First-principles data

When Ba2Pt6GaAl (space group R-3m) is calculated with r²SCAN, the average Bader volume per Ba atom is 25.9 Å³, the average Bader volume per Pt atom is 24.7 Å³, the average Bader volume per Ga atom is 12.2 Å³ and the average Bader volume per Al atom is 6.4 Å³.
We ran r²SCAN on SrMgIr (space group Pnma) and found that its average Bader volume per Sr atom is 19.0 Å³, its average Bader volume per Mg atom is 7.5 Å³ and its average Bader volume per Ir atom is 42.1 Å³.
We ran r2SCAN+U on K2PbUBr8 (space group P2/m) and found that its average Bader volume per K atom is 22.7 Å³, its average Bader volume per Pb atom is 26.8 Å³, its average Bader volume per U atom is 20.3 Å³ and its average Bader volume per Br atom is 44.6 Å³.
We ran r²SCAN on Mn4Se3S2 (space group C2/m) and found that its average Bader volume per Mn atom is 11.3 Å³, its average Bader volume per Se atom is 27.0 Å³ and its average Bader volume per S atom is 25.9 Å³.
When La4NiAg3 (space group P4/mmm) is calculated with r²SCAN, the average Bader volume per La atom is 24.3 Å³, the average Bader volume per Ni atom is 23.7 Å³ and the average Bader volume per Ag atom is 29.6 Å³.
We ran r2SCAN+rVV10 on CsRb5H6 (space group C2/m) and found that its average Bader volume per Cs atom is 41.8 Å³, its average Bader volume per Rb atom is 31.9 Å³ and its average Bader volume per H atom is 20.7 Å³.
When InSnSb2 (space group R-3m) is calculated with r2SCAN+rVV10, the average Bader volume per In atom is 23.2 Å³, the average Bader volume per Sn atom is 25.1 Å³ and the average Bader volume per Sb atom is 32.0 Å³.
When IrPdZnAl (space group P4mm) is calculated with r²SCAN, the average Bader volume per Ir atom is 21.1 Å³, the average Bader volume per Pd atom is 18.4 Å³, the average Bader volume per Zn atom is 10.5 Å³ and the average Bader volume per Al atom is 4.8 Å³.
We ran r²SCAN on ZrRh4Zn2Sn (space group P4/mmm) and found that its average Bader volume per Zr atom is 12.2 Å³, its average Bader volume per Rh atom is 17.7 Å³, its average Bader volume per Zn atom is 11.6 Å³ and its average Bader volume per Sn atom is 14.9 Å³.
We ran r²SCAN on YAgSn3 (space group Pbcm) and found that its average Bader volume per Y atom is 16.8 Å³, its average Bader volume per Ag atom is 20.8 Å³ and its average Bader volume per Sn atom is 28.4 Å³.
When Hf2Zr2Pd (space group C2/m) is calculated with r²SCAN, the average Bader volume per Hf atom is 20.9 Å³, the average Bader volume per Zr atom is 18.9 Å³ and the average Bader volume per Pd atom is 24.0 Å³.
We ran r2SCAN+U on Cs2Fe2O(PO4)2 (space group P-1) and found that its average Bader volume per Cs atom is 37.1 Å³, its average Bader volume per Fe atom is 9.7 Å³, its average Bader volume per P atom is 2.9 Å³ and its average Bader volume per O atom is 17.8 Å³.